DFT results

Compound  Space group  Method  Result  expt.
Be$_{2}$Te$_{3}$Zn  Cc  HSE06  optical dielectric constant 7.01; RI 2.65; Δn 0.015; optical reflectivity at photon energies below E$_{g}$ 0.204; electronic part of the polarisability (α$_{el}$) 23.4 Å³ per formula unit  -
La$_{2}$O$_{6}$PtZn  P2$_{1}$/c  HSE06  optical dielectric constant 5.15; RI 2.27; Δn 0.030; optical reflectivity at photon energies below E$_{g}$ 0.151; electronic part of the polarisability (α$_{el}$) 17.5 Å³ per formula unit  -
BeO$_{2}$Zn  I$\bar{4}$2d  r²SCAN  optical dielectric constant 3.57; ionic dielectric constant ε$_{ion}$ 4.85; RI 1.89; Δn 0.019; optical reflectivity at photon energies below E$_{g}$ 0.095; electronic part of the polarisability (α$_{el}$) 3.95 Å³ per formula unit  -
Au$_{3}$CsS$_{2}$  P$\bar{3}$m1  HSE06  optical dielectric constant 5.19; RI 2.28; Δn 0.360; optical reflectivity at photon energies below E$_{g}$ 0.152; electronic part of the polarisability (α$_{el}$) 23.2 Å³ per formula unit  -
K2CoCr4O14·2H2O  P-1  r2SCAN+U and HSE06  optical dielectric constant 3.00; ionic dielectric constant ε$_{ion}$ 3.27; RI 1.73; Δn 0.190; optical reflectivity at photon energies below E$_{g}$ 0.072; electronic part of the polarisability (α$_{el}$) 34.6 Å³ per formula unit  -
AsMnO$_{6}$Pd  C2/c  HSE06  optical dielectric constant 6.45; RI 2.54; Δn 0.342; optical reflectivity at photon energies below E$_{g}$ 0.189; electronic part of the polarisability (α$_{el}$) 14.0 Å³ per formula unit  -
SrLa4Si3O13  P63  HSE06  optical dielectric constant 3.35; RI 1.83; Δn 0.020; optical reflectivity at photon energies below E$_{g}$ 0.086; electronic part of the polarisability (α$_{el}$) 31.0 Å³ per formula unit  SrLa4Si3O13 (P63/m): refractive index 1.764 (single crystal, along c, Nd-doped laser crystal)
Ruddlesden-Popper BaFe$_{2}$La$_{2}$O$_{7}$  -  HSE06  optical dielectric constant 4.96; RI 2.23; Δn 0.031; optical reflectivity at photon energies below E$_{g}$ 0.144; electronic part of the polarisability (α$_{el}$) 21.9 Å³ per formula unit  -
ClEu$_{2}$H$_{3}$  P$\bar{3}$m1  PBEsol+U  optical dielectric constant 5.60; ionic dielectric constant ε$_{ion}$ 7.82; RI 2.37; Δn 0.293; optical reflectivity at photon energies below E$_{g}$ 0.165; electronic part of the polarisability (α$_{el}$) 13.6 Å³ per formula unit  -
CuGa2AsSe2  Cmc21  r²SCAN  optical dielectric constant 12.1; ionic dielectric constant ε$_{ion}$ 3.30; RI 3.48; Δn 0.391; optical reflectivity at photon energies below E$_{g}$ 0.307; electronic part of the polarisability (α$_{el}$) 25.4 Å³ per formula unit  -
rock-salt strontium selenide  -  HSE06  optical dielectric constant 4.67; RI 2.16; Δn 0.000; optical reflectivity at photon energies below E$_{g}$ 0.135; electronic part of the polarisability (α$_{el}$) 7.99 Å³ per formula unit  electronic permittivity 4.24, refractive index 2.22 (at 589 nm)
ilmenite CoMnO$_{3}$  -  PBEsol+U  optical dielectric constant 9.68; ionic dielectric constant ε$_{ion}$ 6.67; RI 3.11; Δn 0.367; optical reflectivity at photon energies below E$_{g}$ 0.264; electronic part of the polarisability (α$_{el}$) 8.53 Å³ per formula unit  -
olivine-type sodium tetrachlorozincate  -  r²SCAN  optical dielectric constant 2.47; ionic dielectric constant ε$_{ion}$ 2.25; RI 1.57; Δn 0.033; optical reflectivity at photon energies below E$_{g}$ 0.050; electronic part of the polarisability (α$_{el}$) 13.8 Å³ per formula unit  -
AuBi$_{3}$O$_{6}$  P2/m  r²SCAN  optical dielectric constant 6.37; ionic dielectric constant ε$_{ion}$ 42.9; RI 2.52; Δn 0.220; optical reflectivity at photon energies below E$_{g}$ 0.187; electronic part of the polarisability (α$_{el}$) 23.7 Å³ per formula unit  -
BaCa$_{2}$H$_{14}$Ti$_{2}$  I4/mmm  r²SCAN  optical dielectric constant 4.98; ionic dielectric constant ε$_{ion}$ 6.90; RI 2.23; Δn 0.268; optical reflectivity at photon energies below E$_{g}$ 0.145; electronic part of the polarisability (α$_{el}$) 25.0 Å³ per formula unit  -
γ-sodium aluminate  -  HSE06  optical dielectric constant 2.41; RI 1.55; Δn 0.012; optical reflectivity at photon energies below E$_{g}$ 0.047; electronic part of the polarisability (α$_{el}$) 3.80 Å³ per formula unit  NaAlO2 (Pna21): refractive index 1.566 (at 589 nm)